r2SCAN meta-GGA gives an O atom (bonded to 1 In, 1 Ga and 1 Zn at 1.87 to 2.16 Å) in a-InGaZnO4 (low density, 4.75 g/cc) (defect-free, quenched sample 1) (remark: such values missed their lab check; a learned potential made the glass) a ¹⁷O C_Q of -4.40 MHz and an asymmetry parameter of the nuclear quadrupole interaction of 0.26.
HSE06 on r2SCAN geometries predicts that an O atom (bonded to 2 In and 1 Ga; 2.96 Å from the defect) at an O vacancy holding one H (charge +1; as H on metal; the missing O was bonded to 2 In and 1 Ga; nearest metals Ga at 2.0 Å, In at 2.4 Å, In at 2.7 Å, In at 3.1 Å and In at 3.3 Å) in amorphous In-Ga-Zn oxide (In:Ga:Zn = 10:1:1) (remark: such values missed their lab check; a learned potential made the glass) has a ¹⁷O C_Q of 5.11 MHz.
r2SCAN meta-GGA gives an O atom (bonded to 3 Ga; 2.67 Å from the defect) at an O vacancy holding one H (charge -1; as H on metal; the missing O was bonded to 3 Ga; nearest metals Ga at 2.1 Å, Ga at 2.2 Å, Ga at 2.3 Å, Ga at 3.1 Å and Ga at 3.7 Å) in In-Ga-O in the amorphous phase (In:Ga at. ratio 1:5) (remark: such values missed their lab check; a learned potential made the glass; metals trap two of the electrons, and in HSE06 such forms are almost never as stable as charge +1; includes a lasting rearrangement of the glass) a ¹⁷O C_Q of 4.89 MHz and an asymmetry parameter of the nuclear quadrupole interaction of 0.46.
HSE06 on r2SCAN geometries predicts that an O atom (bonded to 4 In and 1 Zn at 2.09 to 2.51 Å) in In-Zn-O in the amorphous phase (In:Zn at. ratio 2:1) (defect-free, quenched sample 1) (remark: such values missed their lab check; a learned potential made the glass) has a ¹⁷O C_Q of 1.79 MHz.
LAK on r2SCAN geometries gives an O atom (bonded to 3 Ga and 1 Zn; to 2 Ga and 1 Zn without the defect; 3.00 Å from the defect) at interstitial H (charge -1; as H on metal; nearest metals Zn at 1.6 Å, Ga at 2.4 Å, Zn at 2.8 Å, Zn at 2.9 Å and Zn at 3.0 Å) in a-InGaZnO (In:Ga:Zn = 1:3:6) (remark: such values missed their lab check; a learned potential made the glass; usually not the lowest form at this charge) a ¹⁷O C_Q of -2.77 MHz.
HSE06 on r2SCAN geometries gives an O atom (bonded to 1 In and 2 Ga; 3.76 Å from the defect) at interstitial H (charge +1; as a hydroxyl; nearest metals Ga at 2.4 Å, In at 2.5 Å, Zn at 2.8 Å, Ga at 2.9 Å and In at 3.4 Å) in a-InGaZnO (In:Ga:Zn = 2:2:1) (remark: such values missed their lab check; a learned potential made the glass) a ¹⁷O C_Q of 6.88 MHz.
HSE06 on r2SCAN geometries gives an O atom (bonded to 2 In and 1 Zn; to 3 In and 1 Zn without the defect; 3.39 Å from the defect) at an O vacancy (charge 0; the missing O was bonded to 3 In and 1 Zn; nearest metals Zn at 1.8 Å, In at 2.0 Å, In at 2.5 Å, In at 2.7 Å and Zn at 2.8 Å) in In-Zn-O in the amorphous phase (In:Zn at. ratio 1:1) (remark: such values missed their lab check; a learned potential made the glass) a ¹⁷O C_Q of 3.31 MHz.
r2SCAN meta-GGA predicts that an O atom (bonded to 2 Ga and 1 Zn; 2.60 Å from the defect) at interstitial H (charge -1; as H on metal; nearest metals Zn at 1.7 Å, Zn at 1.8 Å, Ga at 2.2 Å, Zn at 2.9 Å and Zn at 3.1 Å) in a-InGaZnO (In:Ga:Zn = 1:1:2) (remark: such values missed their lab check; a learned potential made the glass; usually not the lowest form at this charge; includes a lasting rearrangement of the glass) has a ¹⁷O C_Q of 5.54 MHz and an asymmetry parameter of the nuclear quadrupole interaction of 0.67.
HSE06 on r2SCAN geometries predicts that an O atom (neighbours In at 2.04 Å (which has 5 O), In at 2.13 Å (6 O), In at 2.14 Å (6 O), Ga at 2.34 Å (4 O); 2.54 Å from the defect) at an O vacancy holding two H (charge 0; as two H on metals; the missing O was bonded to 1 In and 2 Ga; nearest metals Ga at 1.9 Å, Ga at 2.0 Å, In at 2.3 Å, In at 3.2 Å and Ga at 3.2 Å) in amorphous In-Ga oxide (In:Ga = 3:1) (remark: such values missed their lab check; a learned potential made the glass) has a ¹⁷O C_Q of 2.40 MHz and an asymmetry parameter of the nuclear quadrupole interaction of 0.31.
HSE06 on r2SCAN geometries predicts that an O atom (bonded to 2 In and 1 Ga at 1.84 to 2.17 Å) in a-InGaZnO (In:Ga:Zn = 4:2:3) (defect-free, quenched sample 6) (remark: such values missed their lab check; a learned potential made the glass) has a ¹⁷O C_Q of -3.80 MHz.
r2SCAN with semicore states gives an O atom (bonded to 2 In and 2 Zn at 1.93 to 2.20 Å) in amorphous In-Zn oxide (In:Zn = 1:5) (defect-free, quenched sample 2) (remark: such values missed their lab check; a learned potential made the glass; the sign means little, as η is near 1) a ¹⁷O C_Q of 2.68 MHz.
r2SCAN meta-GGA predicts that an O atom (bonded to 1 In, 1 Ga and 1 Zn at 1.83 to 2.11 Å) in a-InGaZnO (In:Ga:Zn = 1:4:1) (defect-free, quenched sample 1) (remark: such values missed their lab check; a learned potential made the glass) has a ¹⁷O C_Q of 5.19 MHz and an asymmetry parameter of the nuclear quadrupole interaction of 0.43.
HSE06 on r2SCAN geometries gives an O atom (bonded to 3 In; 2.99 Å from the defect) at interstitial H (charge -1; as H on metal; nearest metals In at 1.9 Å, In at 1.9 Å, Zn at 2.8 Å, Zn at 2.9 Å and In at 3.1 Å) in In-Zn-O in the amorphous phase (In:Zn at. ratio 5:1) (remark: such values missed their lab check; a learned potential made the glass; usually not the lowest form at this charge; includes a lasting rearrangement of the glass) a ¹⁷O C_Q of 5.94 MHz.
LAK on r2SCAN geometries gives an O atom (bonded to 3 In and 1 Zn at 2.01 to 2.21 Å) in amorphous In-Ga-Zn oxide (In:Ga:Zn = 2:1:1) (defect-free, quenched sample 3) (remark: such values missed their lab check; a learned potential made the glass) a ¹⁷O C_Q of 3.98 MHz.
LAK on r2SCAN geometries predicts that an O atom (bonded to 2 In and 2 Zn at 2.00 to 2.23 Å) in a-InGaZnO (In:Ga:Zn = 2:1:2) (defect-free, quenched sample 4) (remark: such values missed their lab check; a learned potential made the glass) has a ¹⁷O C_Q of 4.15 MHz.
LAK on r2SCAN geometries gives an O atom (bonded to 2 Ga and 2 Zn; to 2 Ga and 1 Zn without the defect; 2.89 Å from the defect) at an O vacancy (charge +2; the missing O was bonded to 2 Ga and 2 Zn; nearest metals Ga at 1.8 Å, Zn at 2.3 Å, Zn at 2.6 Å, Ga at 2.6 Å and Zn at 3.0 Å) in Ga-Zn-O in the amorphous phase (Ga:Zn at. ratio 2:1) (remark: such values missed their lab check; a learned potential made the glass; includes a lasting rearrangement of the glass) a ¹⁷O C_Q of 3.41 MHz.